Cu3TmBa2O6 [P4/mmm, no. 123] was studied in r²SCAN shifted to the HSE06 gap, where its refractive index perpendicular to the c axis at 589 nm equals 2.43 and its refractive index n in the crystallographic c direction at λ = 589 nm equals 2.00.
RhLaF7 [P2_1/c, no. 14] was studied in r²SCAN, where its hole effective mass along the b axis equals 8.1 m_e and its hole effective mass m_h* at 14° from the (001) normal equals 40 m_e.
Within r²SCAN, Sn2CuRh2 [Pmma, no. 51] is found to have a heat of formation of -0.36 eV per atom.
Within r²SCAN, Li2TlNbS4 [I-42m] is found to have a S quadrupolar coupling constant C_Q (absolute value) of 0.989 MHz and a highest S NQR frequency of 0.564 MHz.
Pt3Pd4Mo [Pmmn, no. 59] was studied in r²SCAN, where its V_zz at the Mo nucleus equals -2.52 ×10²¹ V/m², its (V_xx − V_yy)/V_zz at the Mo site equals 0.42, its Mo quadrupolar coupling constant C_Q (absolute value) equals 1.34 MHz and its highest Mo NQR frequency equals 0.390 MHz.
Cu3O2F2 [P21/c] was studied in r²SCAN+U, where its nearest-neighbour bond length d(Cu–O) equals 1.89 Å and its nearest-neighbour bond length d(Cu–F) equals 1.97 Å.
Within r²SCAN+rVV10, C16H20MnN8O6 [P-1, no. 2] is found to have a 3d orbital population per Mn atom (occupied states) of 5.2, a band center ε_3d − E_VBM of occupied Mn states of -1.94 eV, a 2p orbital population per C atom (occupied states) of 2.5, a band center ε_2p − E_VBM of occupied C states of -6.80 eV, a 2p orbital population per O atom (occupied states) of 4.8 and a band center ε_2p − E_VBM of occupied O states of -5.16 eV.
Within r²SCAN+rVV10, AuAc4S7 [C2/m, no. 12] is found to have an absorptive part of the interband relative permittivity at 3 eV of 2.3 and an absorptive part of the interband relative permittivity at 5 eV of 6.6.
Within HSE, RhGdCl6 [C2, no. 5] is found to have a theoretical VBM–CBM gap of 3.31 eV.
Na2MgZr2Se6 [C2/m] was studied in r²SCAN, where its E_g (r2SCAN, no SOC) equals 1.31 eV.
Pt3Sb2S2 [I2_13, no. 199] was studied in r²SCAN, where its density equals 10.3 g/cm³.
ordered Ba0.8Sr0.2Te [I4/mmm, no. 139] was studied in r²SCAN+rVV10, where its nearest-neighbour bond length d(Sr–Te) equals 3.38 Å and its nearest-neighbour bond length d(Ba–Te) equals 3.43 Å.
Within r²SCAN, K4Er(P3O9)2Cl·3H2O [P6_3/m, no. 176] is found to have a V_zz at the H nucleus of 3.59 ×10²¹ V/m², a (V_xx − V_yy)/V_zz at the H site of 0.13, a H quadrupolar coupling constant C_Q (absolute value) of 0.248 MHz, a highest H NQR frequency of 0.194 MHz, a V_zz at the P nucleus of -8.42 ×10²¹ V/m² and a (V_xx − V_yy)/V_zz at the P site of 0.57.
Within r²SCAN, W5P4 [I4/m] is found to have an absorptive part of the interband relative permittivity at 0.5 eV of 27, an absorptive part of the interband relative permittivity at 0.75 eV of 22, an absorptive part of the interband relative permittivity at 1 eV of 19, an absorptive part of the interband relative permittivity at 1.25 eV of 20, an absorptive part of the interband relative permittivity at 1.5 eV of 18 and an absorptive part of the interband relative permittivity at 2 eV of 25.
Dy2RhSi3 [P63/mmc] was studied in r²SCAN, where its ρλ product along the least favorable axis equals 35.0 ×10⁻¹⁶ Ω m².
Within r²SCAN+rVV10, Bi6GaCa5 [C2/m, no. 12] is found to have a spectral width of the hyperbolic regime of 1.07 eV and an average interband ε₂ between 800 and 2500 nm of 24.